Simulation summary

Al$_5$P$_3$Sb$_2$ (I$\bar{4}$m2) / hybrid DFT (HSE06) / theoretical E$_g$: 1.4 eV
Cr$_2$W (Fmmm) / HSEsol+SOC / density of states within about 0.4 eV of the Fermi energy: 0.418 states/eV per atom
Ba6SnGeO2 (Fm-3m) / DFT (r2SCAN) / frequency of the highest optical mode at Γ in the computed cell: 304.7 cm⁻¹
Al$_3$InSb$_2$As$_2$ (Cm), -0.8% isotropic strain within the (010) plane / DFT (r2SCAN) / theoretical lowest direct band-gap energy E$_{dir}$: 0.473 eV
Ag2AuTlTiTe4 (P-42m) / DFT (r2SCAN) / volume per atom: 33 Å³/atom
Au$_4$Nb (I4/m) / r2SCAN+SOC / volume per atom: 17 Å³/atom
Li2H4O2BrI (Pmm2), -1% uniaxial strain along [001] / DFT (r2SCAN) / E$_{strained}$ − E$_{unstrained}$: 0.137 meV/atom / σ (uniaxial, tension positive): -0.313 GPa
Ca2PbCl6 (C2/m) / MS1 (remark: doubtful: it includes the strain energy of another functional's geometry) / ΔH$_f$: -2.0 eV atom⁻¹
Sc$_2$Ba$_2$AsP (Imma) / MACE-MPA-0 (machine-learned potential) / volume per atom: 33 Å³/atom
Ga$_3$ZnTi$_3$Ge$_2$ (P$\bar{6}$2m) / OFR2 / density of states within about 0.2 eV of the Fermi energy: 0.591 states/eV per atom
AlAuZr (Amm2) / mBEEF / volume per atom: 18 Å³/atom
Al$_2$Mo$_5$W (P$\bar{4}$m2) / r2SCAN+D3(BJ)+SOC / ΔH$_f$: -0.2 eV atom⁻¹